DFT results

Compound & Symmetry & Method & Result & expt. \\
\hline
cubic Ca6ZrO8 & Fm-3m & r2SCAN meta-GGA & mean atomic volume 14 Å3/atom & - \\
(10-12) hexagonal Lu2CoAl3 surface & P6_3/mmc & r2SCAN meta-GGA & work function 3.5 eV & - \\
normandite (NaCaMnTiSi2O8F) & - & r²SCAN+U & largest local moment 4.23 Bohr magnetons; saturation magnetic polarisation Js 0.00 T; E(lowest non-FM order) − E(FM) -2 meV per magnetic atom & - \\
MgGeO3 & P21/c & r2SCAN meta-GGA & heat of formation -2.3 eV atom⁻¹ & MgGeO3 (phase not stated): formation enthalpy -1208.3 kJ/mol, or -2.5046 eV/atom (298 K) \\